compound, symmetry, functional, wavenumber of the most intense infrared band [cm-1], IR intensity of the most intense mode [km/mol], summed IR intensity ΣI_IR [km/mol], max. polar LO freq. [cm-1]
LiSr3RuO6, R-3c, r²SCAN and HSE06, 560, 1943, 9430, 687
BaCaVO(PO₄)₂, "P2₁/c, No. 14", r²SCAN+U and HSE06, 932, 1110, 10052, 1195